First-principles data

According to rev-vdW-DF2, one In-for-Si substitution 3.1 Å deep in PtSi(011) with Si termination (b < a < c setting) has a h_In above the clean-surface top atomic plane of -2.90 Å, a distance of In from the ideal lattice position of 0.17 Å, a shortest In–Pt distance of 2.60 Å, a shortest In–Si distance of 2.98 Å, a net charge on indium (Bader partitioning) of 0.83 e and a maximum host-atom displacement Δr_max of 0.37 Å.
At the rev-vdW-DF2 level, a single In-for-Mo substitution in the uppermost atomic plane of Mo(110) shows a h_In above the clean-surface top atomic plane of 0.63 Å, a distance of In from the ideal lattice position of 0.63 Å, a shortest In–Mo distance of 2.91 Å, a net charge on indium (Bader partitioning) of -0.10 e and a maximum host-atom displacement Δr_max of 0.12 Å.